Computed values

Rb4Sr2ZrNbO7N in Pc by DD-RSH-CAM with spin-orbit coupling -> calculated excess of the least direct gap over the band gap by DD-RSH-CAM 0.00 eV
MgThN₂ in Imma by DD-RSH-CAM with spin-orbit coupling -> calculated excess of the least direct gap over the band gap by DD-RSH-CAM 0.08 eV
SrCaSi in Pnma by DD-RSH-CAM with spin-orbit coupling -> calculated excess of the least direct gap over the band gap by DD-RSH-CAM 0.02 eV
PbBi₆O₈(SO₄)₃ in P1̄ by DD-RSH-CAM with spin-orbit coupling -> calculated excess of the least direct gap over the band gap by DD-RSH-CAM 0.33 eV
AlTaN₂ in P6₃/mmc by DD-RSH-CAM with spin-orbit coupling -> calculated excess of the least direct gap over the band gap by DD-RSH-CAM 0.43 eV
LiGaGe₂N₄ in I4̄ by DD-RSH-CAM with spin-orbit coupling -> calculated excess of the least direct gap over the band gap by DD-RSH-CAM 0.00 eV
Na3BO3 in P21/c by DD-RSH-CAM -> calculated excess of the least direct gap over the band gap by DD-RSH-CAM 0.09 eV
CaBi₂O(BO₃)₂ in Pnma by DD-RSH-CAM with spin-orbit coupling -> calculated excess of the least direct gap over the band gap by DD-RSH-CAM 0.00 eV
InAlSb₂ in P4̄m2 by DD-RSH-CAM with spin-orbit coupling -> calculated excess of the least direct gap over the band gap by DD-RSH-CAM 0.00 eV
LiSr₂Zn₂GaN₄ in P2₁/m by DD-RSH-CAM with spin-orbit coupling -> calculated excess of the least direct gap over the band gap by DD-RSH-CAM 0.00 eV
MgAl₂Ta₂WN₆ in Cmcm by DD-RSH-CAM with spin-orbit coupling -> calculated excess of the least direct gap over the band gap by DD-RSH-CAM 0.67 eV
Bi₂Mg₆O₉ in P3̄ by DD-RSH-CAM with spin-orbit coupling -> calculated excess of the least direct gap over the band gap by DD-RSH-CAM 0.61 eV
PKU-5 (Al4B6O15) by DD-RSH-CAM -> calculated excess of the least direct gap over the band gap by DD-RSH-CAM 0.19 eV
InAlN₂ in Pmc2₁ by DD-RSH-CAM with spin-orbit coupling -> calculated excess of the least direct gap over the band gap by DD-RSH-CAM 0.00 eV
HgCdF₄ in P4/mmm by DD-RSH-CAM with spin-orbit coupling -> calculated excess of the least direct gap over the band gap by DD-RSH-CAM 0.00 eV
LiHgBO₃ in P6̄ by DD-RSH-CAM with spin-orbit coupling -> calculated excess of the least direct gap over the band gap by DD-RSH-CAM 0.29 eV
LiMgAlO3 in P3112 by DD-RSH-CAM -> calculated excess of the least direct gap over the band gap by DD-RSH-CAM 0.00 eV
Li₆Be₂O₅ in P1̄ by DD-RSH-CAM -> calculated excess of the least direct gap over the band gap by DD-RSH-CAM 0.07 eV
KSn₂I₄Br in Cmcm by DD-RSH-CAM with spin-orbit coupling -> calculated excess of the least direct gap over the band gap by DD-RSH-CAM 0.00 eV
BeGe₃N₃F₅ in P3̄1m by DD-RSH-CAM with spin-orbit coupling -> calculated excess of the least direct gap over the band gap by DD-RSH-CAM 0.00 eV
In₃GaN₄ in Pmn2₁ by DD-RSH-CAM with spin-orbit coupling -> calculated excess of the least direct gap over the band gap by DD-RSH-CAM 0.00 eV
triclinic ZnMoO₄ by DD-RSH-CAM with spin-orbit coupling -> calculated excess of the least direct gap over the band gap by DD-RSH-CAM 0.04 eV
Zn6O5F2 in I-4m2 by DD-RSH-CAM with spin-orbit coupling -> calculated excess of the least direct gap over the band gap by DD-RSH-CAM 0.00 eV
Ca₃AlAs₃ in Pnma by DD-RSH-CAM with spin-orbit coupling -> calculated excess of the least direct gap over the band gap by DD-RSH-CAM 0.00 eV
K8Tl3MgNbO3F12 in I4mm by DD-RSH-CAM with spin-orbit coupling -> calculated excess of the least direct gap over the band gap by DD-RSH-CAM 1.16 eV
YSiTe₃ in R3̄ by DD-RSH-CAM with spin-orbit coupling -> calculated excess of the least direct gap over the band gap by DD-RSH-CAM 0.35 eV
AgAlSiTe₄ in I4̄ by DD-RSH-CAM with spin-orbit coupling -> calculated excess of the least direct gap over the band gap by DD-RSH-CAM 0.74 eV
HgCd2F6 in P-3m1 by DD-RSH-CAM with spin-orbit coupling -> calculated excess of the least direct gap over the band gap by DD-RSH-CAM 0.00 eV
Ca3CdZnAs2S2 in R-3m by DD-RSH-CAM with spin-orbit coupling -> calculated excess of the least direct gap over the band gap by DD-RSH-CAM 0.11 eV
NaSr6O6F in R-3 by DD-RSH-CAM with spin-orbit coupling -> calculated excess of the least direct gap over the band gap by DD-RSH-CAM 0.04 eV
α-LiGaO₂ by DD-RSH-CAM with spin-orbit coupling -> calculated excess of the least direct gap over the band gap by DD-RSH-CAM 0.23 eV
Sc₃Al₅O₁₂ in Ia3̄d by DD-RSH-CAM -> calculated excess of the least direct gap over the band gap by DD-RSH-CAM 0.04 eV